DFT results

Zr4N (Pm-3m), C substituting for N, 1 in 8 by r2SCAN+rVV10 -> substitution energy E_sub 2.43 eV
BaAu2Ga2 (I4/mmm), Pd substituting for Au, 1 in 10 by r2SCAN+SOC (remark: doubtful: it includes the strain energy of another functional's geometry) -> substitution energy E_sub -0.04 eV
BeZn3Se4 (R3m), Sb_Se (site 4 of 4), 1 out of 16 by rMS-RPBEl (remark: doubtful: it includes the strain energy of another functional's geometry) -> substitution energy E_sub 2.54 eV
Zr2TiGeO8 (P2), Sb_Ge, 1 out of 4 by PET-OMat-S (machine-learned potential) -> substitution energy E_sub 0.72 eV
CrN (I4/mmm), Cd_Cr, 1 out of 16 by PBEsol -> substitution energy E_sub 4.07 eV
Nb2MoSe2Te4 (P3m1), Bi_Te (site 3 of 4), 1 out of 16 by r2SCAN+rVV10 -> substitution energy E_sub 1.03 eV
Ta4Nb4AsP7 (Cm), Mo_Ta (site 2 of 4), 1 out of 8 by r2SCAN-L (remark: doubtful: it includes the strain energy of another functional's geometry) -> substitution energy E_sub 0.69 eV
LaIrSiN (P4/nmm), Sb_Ir, 1 out of 8 by rev-vdW-DF2 (remark: doubtful: it includes the strain energy of another functional's geometry) -> substitution energy E_sub 4.06 eV